formula  space group  case  method  remark  result
Ni₂AgCu₅  Pmm2  -3% uniaxial strain along [100]  EAM (force field)  -  average volume per atom 12 Å³ per atom
HfTi₂GeO₈  Cmmm  -  MACE-MPA-0 (machine-learned potential)  -  K0 198 GPa
SnCdO2  P21/m  -  DFT-PBEsol  -  average volume per atom 17 Å³ per atom
URuGa₅  P4/mmm  -  MACE-MPA-0 (machine-learned potential)  not the ground state  average volume per atom 19 Å³ per atom
HfAgCuAl  F4̄3m  -  DFT-r2SCAN  -  average volume per atom 16 Å³ per atom
Ti₂S₂SeTe  Cm  at 1 GPa  DFT (LDA)  -  D(E) averaged from about 0.2 eV below to about 0.2 eV above EF 0.327 states/eV per atom
ZrS₃  Cmcm  at 3 GPa  HSE06+D3  -  average volume per atom 20 Å³ per atom
LiO₂Br  Cmcm  on the lattice of LiO2Cl  DD-RSH-CAM  -  calculated minimum direct energy gap 5.532 eV
W₂VS₄Se₂  P3m1  spins alternating (10-10) planes  HSE06+D3(BJ)  -  maximum spin magnetic moment on a single atom 0.609 Bohr magnetons
Kr  Fm3̄m  -  rVV10  -  median optical transition energy E_med 11.99 eV
Ru₂BC₃  Fmm2  -  DFT (LDA)  -  D(E) averaged from about 0.4 eV below to about 0.4 eV above EF 0.559 states/eV per atom
MgTiO₃  R32  R32 order with 12% unlike pairs  SCAN+rVV10  -  harmonic average of the effective mass of holes over crystal directions 1.609 m_e
LaGa₂  P6/mmm  +1% uniaxial strain along [1-100]  SG4  without LO-TO splitting  maximum zone-center phonon frequency (no LO-TO splitting) 246 cm-1
Al₆Te₂Se₃S  P3m1  -2% biaxial strain in the (0001) plane  PBEsol+D3  -  harmonic average of the effective mass of holes over crystal directions 0.305 m_e
InGaAl₈As₄P₆  Pm  +1.5% biaxial strain in the (001) plane, other dimensions held  TASK  -  calculated minimum direct energy gap 2.420 eV
YHf2N3  I4/mmm  -  PET-OMAD-S (machine-learned potential)  -  average volume per atom 12 Å³ per atom
Lu₂Cu₂SrPbS₆  Amm2  +1.5% uniaxial strain along [100]  DFT-HSE06  -  distance from strontium to the furthest atom in its first coordination sphere 3.085 Å; mean lateral strain ε_lat -0.307 %
Pb3WO6  Fm-3m  -  DFT-r2SCAN  -  a-axis lattice constant 8.607 Å; ρ 9.390 g/cm^3; average nearest-neighbor distance 2.191 Å; distance from lead to the closest atom in its first coordination shell 2.386 Å; distance from lead to the furthest atom in its first coordination sphere 3.052 Å
C₉H₁₁ClN₂O  P1̄  at 0.5 GPa  rVV10  -  calculated minimum direct energy gap 2.636 eV
Nb₃Ta₂W₃  Immm  -  optB86b-vdW  doubtful: it includes the strain energy of another functional's geometry  ΔEf 0.0 eV/atom
LiGeBiTe3  P3m1  -  GAM  -  calculated Eg 1.1 eV
Sr₂WTiO₆  C2/m  -0.8% uniaxial strain along [100]  HISS  -  D(E) averaged from about 0.2 eV below to about 0.2 eV above EF 0.239 states/eV per atom; E_strain 0.507 meV atom⁻¹; uniaxial stress σ (positive in tension) -1.839 GPa
AgCu₈  I4/mmm  -  GFN1-xTB (tight binding)  -  average volume per atom 15 Å³ per atom
Ag2CuSbTe4  I-4  -  PET-MAD-S 1.6 (machine-learned potential)  -  arithmetic mean of the Voigt and Reuss shear moduli 10.46 GPa; E_VRH 29.00 GPa; C11 51.08 GPa; C12 40.46 GPa; C13 37.87 GPa; C33 48.49 GPa
Sr₂SnI₆  R3̄m  at 1 GPa  DFT (LDA)  -  average volume per atom 39 Å³ per atom
CaAg6Si2  P4/mmm  -  SCAN+rVV10  -  ΔEf -0.2 eV/atom
MgTaRuCu  F4̄3m  -  DFT-r2SCAN  -  average volume per atom 15 Å³ per atom
CdHg₃S₄  R3m  +2.4% uniaxial strain along [1-100], other dimensions held  PET-OMAD-S+D3(BJ) (machine-learned potential)  -  E_strain 3.879 meV atom⁻¹; uniaxial stress σ (positive in tension) 2.102 GPa
CsPH  C2/m  -  PET-MAD-S 1.6 (machine-learned potential)  -  ΔEf -0.4 eV/atom
Ru₄Rh₂NiAl₇  C2/m  at 12 GPa  SOGGA  -  D(E) averaged from about 0.4 eV below to about 0.4 eV above EF 0.316 states/eV per atom
MgAl₂SnO₆  P3̄m1  at 3 GPa  rev-vdW-DF2  -  average volume per atom 11 Å³ per atom
MgZn₃Te₄  P4̄m2  -  DFT-HSE06  -  CBM effective mass 0.14 m_e